Calculated properties

Crystal  Space group  Case  Functional  Remark  Result
hafnon (HfSiO4)  -  tantalum replacing silicon, μi = μi(pure element) for every species  rev-vdW-DF2 with HSE06 band edges  not converged with the cell's size; not checked against measurements  E_form (EF at midgap) 2.29 eV; defect charge state q (EF at midgap) 1 e
Dy2O3  No. 206  niobium replacing dysprosium, Wyckoff 8a site with 6 O neighbours, mean distance 2.28 Å, chemical potentials set to the elemental phases  rev-vdW-DF2 with HSE06 band edges  the guest's 4f shell is frozen; not checked against measurements  E_form (EF at midgap) 1.59 eV; defect charge state q (EF at midgap) 2 e
Bi3SbTe6  No. 166  bromine replacing tellurium, chemically ordered alloy, 3a site, 6 Bi neighbors, mean bond length 3.26 Å, elemental reservoirs  HSE06  not checked against measurements  E_form (EF at midgap) -0.59 eV; defect charge state q (EF at midgap) 1 e; formation energy at the VBM for charge state +1 -0.95 eV
Ge4SeS3  P-1  Si on Ge's site, an ordered alloy, on the 2i site with 3 S neighbours at a mean 2.44 Å, with the pure elements as reservoirs  rev-vdW-DF2 with HSE06 band edges  not checked against measurements  E_form (EF at midgap) 0.39 eV; defect charge state q (EF at midgap) 0.00 e
MgZnSe2  P-4m2  Li on Zn's site, an ordered alloy, with the pure elements as reservoirs  rev-vdW-DF2 with HSE06 band edges  not checked against measurements  E_form (EF at midgap) -0.34 eV; defect charge state q (EF at midgap) -1 e
zinc-blende CdTe  F-43m  Re on Cd's site, with the pure elements as reservoirs  r2SCAN+rVV10 with HSE06 band edges  not checked against measurements  E_form (EF at midgap) 4.31 eV; defect charge state q (EF at midgap) 1 e
alpha-Sb2Te3  -  lithium replacing antimony, μi = μi(pure element) for every species  r2SCAN+rVV10 with HSE06 band edges  an unsure finite-size correction; not checked against measurements  E_form (EF at midgap) -1.74 eV; defect charge state q (EF at midgap) -2 e
cubic La2O3  Ia-3  W on La's site, on the 24d site with 6 O neighbours at a mean 2.45 Å, with the pure elements as reservoirs  rev-vdW-DF2 with HSE06 band edges  not checked against measurements  E_form (EF at midgap) 3.56 eV; defect charge state q (EF at midgap) 3 e
InAl3P4  No. 215  niobium replacing indium, atomically ordered alloy, each species in equilibrium with its pure elemental phase  rev-vdW-DF2 with HSE06 band edges  not checked against measurements  E_form (EF at midgap) 1.51 eV; defect charge state q (EF at midgap) 0.00 e
rhombohedral LaAlO3  -  titanium replacing lanthanum, μi = μi(pure element) for every species  HSE06  a hybrid suits this metal reservoir poorly; not checked against measurements  E_form (EF at midgap) 3.54 eV; defect charge state q (EF at midgap) 0.00 e; formation energy at the VBM for charge state +1 1.06 eV; formation energy at the VBM for charge state 0 3.54 eV; formation energy at the VBM for charge state -1 7.52 eV
zinc-blende CdS  No. 216  argon in an interstitial position, μi = μi(pure element) for every species  rev-vdW-DF2 with HSE06 band edges  a lower state may be missing; not checked against measurements  E_form (EF at midgap) 2.68 eV; defect charge state q (EF at midgap) 0.00 e
rutile MgF2  -  erbium replacing magnesium, μi = μi(pure element) for every species  rev-vdW-DF2 with HSE06 band edges  the guest's 4f shell is frozen; not checked against measurements  E_form (EF at midgap) -1.30 eV; defect charge state q (EF at midgap) 1 e